hydroxylated m-HfO2(-111) with 2.3 terminal OH, 2.3 bridging OH and 2.3 H2O per nm², surface O atom (bonded to H and Hf, and to Al of the adsorbate; level with the adsorbate-free surface's top heavy atom) beside the adsorbed product of the step O-H* + AlMe2(OiPr) → O-AlMe(OiPr)* + CH4, areal coverage of 0.76 per square nanometer / PBEsol ΔSCF on r²SCAN+rVV10 geometries (remark: its lab check passed, but had no case like this; the product may have lower forms) / O 1s BE (vs. E_vac of the adsorbate-free surface, one-point calibration to experiment) 537.02 eV / O 1s chemical shift referenced to the substrate's own O 1s line 2.13 eV
amorphous In-Ga-Zn oxide (In:Ga:Zn = 1:4:1), Ga atom (bonded to 4 O; 3.30 Å from the defect) at interstitial H (charge -1; as a hydroxyl; nearest metals Ga at 2.4 Å, Zn at 2.4 Å, Ga at 2.5 Å, Ga at 2.5 Å and In at 2.8 Å) / r2SCAN (remark: such values missed their lab check; a learned potential made the glass; metals trap two of the electrons, and in HSE06 such forms are almost never as stable as charge +1) / ⁷¹Ga quadrupole coupling constant (C_Q) -12.5 MHz / quadrupolar asymmetry parameter η_Q 0.21
surface reaction HCHO(ads) → HCO(ads) + H(ads) on Ir(111) precovered with 1.9 ethylcyclopentadienyl groups per nm², surface cell area 1.61 nm² / r²SCAN+rVV10//rev-vdW-DF2 (remark: not checked against measurements) / Δ_rE for separately adsorbed species -0.46 eV
pristine Cu(111), surface Cu atom (bonded to 9 Cu, and to C of the adsorbate; 0.1 Å above the adsorbate-free surface's top heavy atom; one of 3 alike) beside reacted CdMe2 (split into CH3Cd (on Cu) and CH3 (on Cu)), areal coverage of 1.14 per square nanometer / r²SCAN+rVV10 (remark: other products may be lower) / min. Cu-Cu bond distance 2.49 Å / Cu-Cu bond length (max) 2.55 Å / distance from surface Cu to the bonded C atom of the adsorbate 2.21 Å
ferroelectric o-phase (Pca21) ZrO2 (001) layer between two grounded Hf (0001) contacts, 8 cation planes thick, hcp Hf strained to fit the film, abrupt single-domain model, polarization counted from cubic fluorite, planes counted from the interface that the polarization points away from / r²SCAN+rVV10 (remark: not checked against measurements) / average cation Bader charge in cation layer 7 2.54 e / average cation Bader charge in cation layer 8 2.05 e
hydroxyl-bearing (111) face of In2O3 (bixbyite structure) with 3.4 OH per nm² in bridging sites, band of the antisymmetric Hf-Cl stretch of Cl bonded to Hf (mixed with the antisymmetric In-O stretch of OH bonded to three In; the lower in wavenumber of 2 such; one mode per cell) at the reacting site after the step O-H* + HfCl4 → O-HfCl3* + HCl, cell area 1.8 nm² / PBEsol (remark: such values missed their lab check in r2SCAN+rVV10; the product may have lower forms; less sure, as it couples to atoms that were held) / harmonic vibrational frequency 293 cm^-1
Zn2SnO4 (P4122) with Sb on 12.5% of the Zn sites (3.1×10²¹ cm⁻³), periodic array of neutral dopants, site beside 4 O, at the undoped r2SCAN lattice, site symmetry 2, no spin-orbit coupling / TASK on r²SCAN geometries (remark: not checked against measurements) / calculated average energy of the dopant-induced band in the gap above E_v 1.18 eV / calculated low-energy edge of the impurity band in the forbidden gap, measured from the VB top 0.34 eV / calculated maximum energy of the in-gap impurity band (IB), referenced to E_v 1.60 eV / fractional occupation of the impurity band in the band gap 100 % / dopant (Sb) contribution to the in-gap defect band 29 % / proportion of the impurity-induced gap states on the antimony atom's nearest neighbours 50 %
tungsten hemicarbide (space group P-31m, No. 162), point defect Cr_W / PBEsol on r²SCAN geometries (remark: not checked against measurements) / defect formation energy of dissolved Cr, chemical potentials fixed by bulk Cr and bulk W 0.08 eV
nickel monosilicide (space group Pnma, No. 62), calcium diffusing by the vacancy mechanism, at a Si lattice site with a paired Si vacancy, cell axes ordered b < a < c / r2SCAN (remark: not checked against measurements; an upper bound; activation energies built on it missed their lab check) / activation energy for migration in the [010] direction 1.56 eV / upper bound on the 3D migration barrier 1.78 eV / highest saddle-point energy for solute jumps, relative to the most stable solute–vacancy pair 1.30 eV
ZnTe (F-43m) at a substitutional As doping level of 5.6×10²⁰ cm⁻³ (Te-site dopant fraction x = 3.12%), regular array of uncharged dopant atoms, r2SCAN+rVV10-optimized cell of the undoped host, spin-orbit effects omitted / TASK on r²SCAN geometries (remark: not checked against measurements) / Fermi level penetration into the valence band (rigid bands of the pure host, same hole density) 0.164 eV / Fermi-level DOS of the undoped crystal in the rigid-band approximation (RBA) at the same hole density p 5.1e+21 per eV per cm³
gaseous AlH(NHtBu), name: (tert-butylamido)hydridoaluminium / binary-encounter-Bethe (BEB) theory on G0W0 levels//ωB97X-D3(BJ) (remark: not checked against measurements) / electron energy at the peak of the ionisation cross section 68 eV
alpha-aluminium oxide (space group R-3c, No. 167), C_O–Si_Al, charge 0, spin 1/2, about C1 symmetry, nucleus: Si with 5 O at 1.79 to 1.99 Å and 1 C at 1.80 Å, part of the defect, 1.8 Å from the atom with the most spin / r²SCAN on HSE06 geometries / ∫(ρ↑ − ρ↓) dV over the atom's Voronoi cell 0.009 electrons
gaseous GaCl3(NHMe2), name: trichloro(dimethylamine)gallium / G0W0@ωB97X-D3(BJ)//ωB97X-D3(BJ) (remark: not checked against measurements) / electron binding energy of occupied level 14, numbered downward from the highest with degenerate levels taken together 24.1 eV / electron binding energy of occupied level 15, numbered downward from the highest with degenerate levels taken together 24.3 eV / electron binding energy of occupied level 16, numbered downward from the highest with degenerate levels taken together 24.7 eV / electron binding energy of occupied level 17, numbered downward from the highest with degenerate levels taken together 27.0 eV / electron binding energy of occupied level 18, numbered downward from the highest with degenerate levels taken together 27.1 eV / electron binding energy of occupied level 19, numbered downward from the highest with degenerate levels taken together 30.5 eV
reaction Ni(iPr-amd)2* → Ni(CH3CH(CH3)NC(CH3)NC(CH3)CH3)(iPr-amd)* + H* on Al/Ni-terminated NiAl(110) precovered with 8.5 H per nm², 1.64 nm² cell, iPr-amd: N,N'-diisopropylacetamidinate / optB88-vdW//rev-vdW-DF2 (remark: the same calculation in rev-vdW-DF2 missed its lab check on clean surfaces' barriers; the barrier may be far too high, as the path may not begin at the reactant's lowest pose; the surface itself rearranges) / activation barrier relative to the adsorbed reactant 0.81 eV
Pca2_1 ZrO2 (001) slab in vacuum (6 cation layers), polar axis c, 1 by 2 cell, positive face plus 2 OH⁻, negative face plus 2 H⁺, La for Zr (1) and F for O (1) per 53 Å² cell, middle-layer dopants / one-shot HSE06 on r²SCAN+rVV10 orbitals and geometries (remark: not checked against measurements; sensitive to the arrangement of H; the k-mesh can miss a band edge) / ionisation energy E_I on the P+ side 7.58 eV / ionisation potential at the negatively polarised face 7.70 eV / E_ea (positively polarised face) 2.39 eV / electron affinity (EA) on the face with negative polarisation charge 2.51 eV / calculated electronic band gap (counting any surface states) 5.19 eV
interstitial O near the interface of HfO2/SiO2 on Si(001), 0.9 Å into the amorphous HfO2 from interface 2, the first interface of SiO2 with HfO2, bonded to 1 Hf + 1 O + 1 Si at charge 0, bonded to 1 Hf + 2 Si at charge -2, Fermi level at the VBM of Si, against O2 molecules / HISS (remark: one site in one model; includes a wider rearrangement of the stack; the defect moves or rebonds away from this site; not converged with the cell's size; its depth differs with its charge; not checked against measurements) / ΔH_f (q = -2) -0.74 eV
bare (110) surface of RuO2, ordered monolayer of the thiol C6H6S (R-SH → RS* + H*, R = phenyl, H* on a surface anion), 1-molecule cell, 2.55 molecules/nm² / r²SCAN+rVV10 on rev-vdW-DF2 geometries (remark: not checked against measurements; r2SCAN+rVV10's magnetism here may be an artefact; without spin, though the layer may be magnetic) / per-molecule reaction energy ΔE_r (from the uncoated surface and gaseous reactant, ΔE_r < 0 favorable) -2.78 eV
cubic yttrium(III) oxide (space group Ia-3, No. 206), point defect Bi_Y, charge -3, spin 1/2, on the Y site with 6 O at a mean 2.28 Å, about C1 symmetry, nucleus: Bi with 2 O at 2.36 to 2.41 Å, part of the defect and with the most spin / HSE06 (remark: this charge is never the stable one; the isotropic part lacks core polarization) / principal hyperfine constant A of ²⁰⁹Bi with the least absolute value -117 MHz / ²⁰⁹Bi A_yy (principal hyperfine value intermediate in magnitude) -1972 MHz / principal hyperfine constant A of ²⁰⁹Bi with the greatest absolute value -2006 MHz
low-cristobalite SiO2(101) (single-silanol coverage: 4.9 nm⁻²), band of the bend of OH bonded to Si (mixed with the Si-O stretch of OH bonded to Si; motion of the slab's own bonds; the lower in wavenumber of 2 such; one mode per cell), cell area 1.6 nm² / r²SCAN+rVV10 / contribution of the assigned motion to the band 48 %
TiSi (space group Pnma), Br migration by the interstitial mechanism, at rest Br takes a site of Si and pushes that atom out, in the fastest direction, along [010], under 1 bar of Br2, as if the solution stayed dilute and no compound formed / PBEsol + harmonic transition-state theory on rescaled r²SCAN geometries and vibrations (remark: not checked against measurements; the lowest interstitial has a host atom off its site, which may take a high barrier to reach; in the undisturbed crystal it would dissolve less, bind to vacancies more strongly and perhaps move faster; the small cell strains the interstitial, raising its energy; the small cell strains the saddle, raising its energy; one saddle of the network is mostly a move of host atoms, with an assumed prefactor; reaching this path from the most stable site may cost more) / log₁₀[Φ/(atoms m⁻¹ s⁻¹)] at 100 °C -83.4 / log₁₀[Φ/(atoms m⁻¹ s⁻¹)] at 400 °C -38.7 / log₁₀[Φ/(atoms m⁻¹ s⁻¹)] at 800 °C -17.9
insertion WOF4(g) + SiF2(g) → WO(SiF3)F3(g) / r²SCAN-D4//ωB97X-D3(BJ) (remark: the same calculation in ωB97M-V missed its lab check on transition metals' reaction enthalpies) / heat of reaction ΔH at 298 K -150.6 kJ/mol
hafnium(IV) silicate (space group I4_1/amd, No. 141), Al_Si–F_O, minimum-energy configuration at every charge state / DD-r²SCAN (remark: not checked against measurements) / lowest principal elastic dipole moment at charge 0 (positive sign: defect expands the lattice) 2.3 eV / second-largest principal component of the elastic dipole tensor for charge state 0 (positive if the defect expands the lattice) 6.4 eV / elastic dipole tensor, max. principal value (q = 0, > 0 for expansion) 12.3 eV
pristine Ru(0001), C atom (bonded to N and 3 C; one of 2 alike) of intact adsorbed W(NtBu)2(NMe2)2, areal coverage of 0.63 per square nanometer / PBEsol ΔSCF on r²SCAN+rVV10 geometries (remark: not checked against measurements; partly dissociated, with a bond stretched by over 18%; at best metastable, as a reacted form is lower) / core-level C 1s binding-energy shift (relative to C bonded to N and 3 C in gaseous W(NtBu)2(NMe2)2, after adding the adsorbate-free surface's work function) -0.19 eV
gas-phase reaction Hf(MeCp)2(CH3)2 + Si(OH)(NH2)3 → Hf(OSi(NH2)3)(MeCp)2(CH3) + CH4, second reactant: a molecular model of a silanol on nitride; surface modeled: silicon nitride / ωB97M-V//ωB97X-D3(BJ) / κ_Eck at 100 °C for the highest-lying TS 1.2 / κ_Eck at 200 °C for the highest-lying TS 1.1 / κ_Eck at 300 °C for the highest-lying TS 1.1 / κ_Eck at 400 °C for the highest-lying TS 1.1